DFT results

| Formula | Space group | Method | E_form [eV per atom] |
|---|---|---|---|
| Nb2 Si2 Ti1 Zr1 | #99 | revTPSS | -0.70 |